Computed values

According to BEEF-vdW, orthorhombic Ir3Mg2Zr [Cmmm] has a density of states within about 0.4 eV of the Fermi level of 0.306 states/eV per atom.
At the DFT-r2SCAN level, Pt substituting for Rh in RhBiSe [P213] (1 in 8) shows a lattice constant a of 6.364 Å, a mean distance from the doped site to its 6 nearest neighbours of 2.679 Å and a change in volume per atom of 1.107 %.
According to DFT-PBEsol, the (110) face of tetragonal ordered MgSe0.5Te0.5 [P4/mmm] (11.4 Å thick layer) has a surface energy of 0.24 J/m2.
According to HISS, the (001) face of tetragonal Pt2Rh [I41/amd] (11.6 Å thick layer) (remark: doubtful: it includes the strain energy of another functional's geometry) has a surface energy of 2.57 J/m2.
At the WC level, a neutral Ta self-interstitial (Ta(i)) in trigonal Ba3O9Sc2Ta [P-3m1] (30-site supercell, all Δμ = 0 relative to the elemental phases) (remark: doubtful: it includes the strain energy of another functional's geometry) shows a defect formation energy of 1.29 eV.
At the HSE06+D3 level, a 2D form of trigonal Ca2In2S5 [P-3m1] (1 monolayer) shows a mean electron mass of 0.22 m_e.
At the DFT-HSE06 level, monoclinic Ag3Au2Zn6 [C2/m] (remark: doubtful) shows a density of states within about 0.4 eV of the Fermi level of 0.260 states/eV per atom.
At the optB88-vdW level, tetragonal Co4GaGe3Y2 [P-4m2] shows a density of states within about 0.4 eV of the Fermi level of 0.781 states/eV per atom.
At the DD-r2SCANH level, orthorhombic B4O7Sn [Pmn21] shows a calculated widest gap near the Fermi level of 5.809 eV and a calculated gap between filled and empty levels of 5.809 eV.
According to DFT-HSE06, the (11-20) face of rhombohedral ordered HfAs0.5P0.5 [R3m] (7.3 Å thick layer) (remark: doubtful: it includes the strain energy of another functional's geometry) has a surface energy of 1.85 J/m2.
At the DFT-r2SCAN level, the (100) face of orthorhombic GeIn5 [Cmmm] (10.6 Å thick layer) shows a work function of 3.89 eV.
According to DFT-r2SCAN, Ni substituting for Al (Ni(Al)) in tetragonal AlCuPt2 [P4/mmm] (1 out of 8) has a density of states within about 0.4 eV of the Fermi level of 0.354 states/eV per atom.
At the DFT-HSE06 level, InGa4Te7 [Pmn21] shows a calculated widest gap near the Fermi level of 1.361 eV.
At the WC level, monoclinic CdHgMg2Te6Zn2 [C2] (remark: doubtful: it includes the strain energy of another functional's geometry) shows an energy of formation of -0.49 eV/atom.
At the DFT-PBEsol level, Pt7Sn3 [C2/m] shows a density of states within about 0.2 eV of the Fermi level of 0.255 states/eV per atom, a shear modulus (Hill average) of 57.82 GPa, a Young's modulus (Hill average) of 157.6 GPa, a Poisson's ratio (Hill average) of 0.363, a longitudinal speed of sound in a polycrystal of 3.954 km/s and a transverse speed of sound in a polycrystal of 1.833 km/s.
According to DFT-r2SCAN, the (110) face of cubic HfIrMoZr [F-43m] (11.5 Å thick layer) has a work function of 4.21 eV.
According to DFT-PBEsol, the (100) face of tetragonal Ag2GaGeSr [I4mm] (9.0 Å thick layer) has a surface energy of 0.95 J/m2.
According to r2SCAN+D3(BJ)-ATM+SOC, a neutral W-site vacancy (V(W)) (site 1 of 4) in trigonal CN5Ta2W4 [P3m1] (48-site supercell, all Δμ = 0 relative to the elemental phases) has a defect formation energy of 1.00 eV.
At the DFT-r2SCAN level, a (110)-cut slab of AuCaPtSr (thickness of about 8 Å, with substitution of the outermost Au by Pd) (remark: doubtful) shows a density of states within about 0.2 eV of the Fermi level of 0.294 states/eV per atom.
At the SevenNet-0 (machine-learned potential) level, C substituting for N (C(N)) in rhombohedral NTiZr3 [R-3m] (1 out of 7) shows a substitution energy of 2.13 eV.
At the DFT-r2SCAN level, the (100) surface of FeIr2Rh [I4/mmm] (3.8 Å film) shows a mean distance to the nearest neighbour of 2.557 Å, a distance between the film's outermost nuclei of 1.824 Å and a shortest distance between two atoms of 2.550 Å.
When bulk Ag (Fm-3m) is measured, the band gap is 0 eV (a metal, no gap). At the HISS level, the (311) face of 3C-Ag (4.9 Å thick layer) shows a calculated band gap of 0.00 eV.
At the DFT-HSE06 level, Ni substituting for Pt in BaPtP2 [P2/m] (1 in 8) shows a substitution energy of 0.97 eV.
According to DFT (LDA), the (010) surface of IrNi5 [Amm2] (6.4 Å film) (remark: doubtful: it includes the strain energy of another functional's geometry) has a surface energy of 3.35 J/m2.
According to DFT-HSE06, the (11-20) face of trigonal N2SbU2 [P-3m1] (3.8 Å thick layer) has a net moment of 0.60 μB/atom.
At the r2SCAN+SOC level, hexagonal AlGeLa [P63/mmc] (remark: doubtful) shows a density of states within about 0.4 eV of the Fermi level of 0.337 states/eV per atom.
At the DFT (LDA) level, V2Cu [Fmmm] shows a density of states within about 0.4 eV of the Fermi level of 0.905 states/eV per atom.
According to r2SCAN+rVV10, N substituting for O (3-fold site) in PdAgO3 [Cmmm] (1 in 18) (remark: doubtful: it includes the strain energy of another functional's geometry) has a substitution energy of 2.67 eV.
According to DFT-r2SCAN, the (001) face of monoclinic Si4TiW [C2/m] (14.1 Å thick layer) has a surface energy of 1.40 J/m2.
At the r2SCAN+SOC level, a neutral La-on-Al antisite in La6Al2O [Fm-3m] (36-atom cell, from the pure elements) (remark: doubtful: it includes the strain energy of another functional's geometry) shows a defect formation energy of 1.86 eV.
According to optPBE-vdW, orthorhombic MoS8TaV2 [Imm2] (remark: doubtful: the average over energy may be far from the value at the Fermi level itself, and can even change the other way) has a density of states within about 0.4 eV of the Fermi level of 0.472 states/eV per atom.
According to DFT-PBEsol, orthorhombic Ag4InSb2Sn [Pmm2] has a volume of 21.8 Å³/atom.